DFT results

Crystal, System, Method, Remark, Initial-state Ga 2p binding-energy shift from the perfect crystal (mean over 2 atoms 3.5 Å from the defect's centre) [eV], Initial-state Ga 2p binding-energy shift from the perfect crystal (one atom 3.9 Å from the defect's centre) [eV], Initial-state Ga 2p binding-energy shift from the perfect crystal (mean over 2 atoms 4.1 Å from the defect's centre) [eV], Initial-state Ga 2p binding-energy shift from the perfect crystal (mean over 2 atoms 4.5 Å from the defect's centre) [eV]
GaN, "tin-on-gallium substitution paired with a lithium-on-gallium substitution (Sn_Ga–Li_Ga), charge state -1", DFT (r2SCAN), "such values missed their lab check, which had only other elements", -0.64, -0.57, -0.67, -0.67